According to r2SCAN molecular dynamics, a struck F lattice atom in aluminium trifluoride (α-AlF3, 2-fold coordinated by Al, 176-atom supercell at 0 K, recoil along [-0.58 -0.37 0.94 1], 82° from the nearest bond direction, impact parameter 0.9 Å to the F atom 2.8 Å ahead, single trajectory at 18.8 eV recoil energy) has a number of surviving Al vacancies of 0.00, a number of surviving F vacancies of 1, a residual misplaced atom count (interstitial, shifted or anti-site) of 2, a like-atom replacement count of 1 and a final displacement of the primary knock-on atom of 2.9 Å.